Simulation summary

α-MnMoO4 (No. 12), gap: own, wavelength: 589, thickness: 100; r2SCAN+U with independent particles and r2SCAN+U's gap, at 589 nm; refractive index at 589 nm (for photon energies below the direct gap) 2.29; refractive-index anisotropy Δn at 589 nm (when below the direct energy gap) 0.091
Zn2GeO4 (R-3), gap: own, wavelength: 589, thickness: 500; r2SCAN with independent particles and HSE06's gap, at 589 nm; refractive index at 589 nm (for photon energies below the direct gap) 1.77; refractive-index anisotropy Δn at 589 nm (when below the direct energy gap) 0.024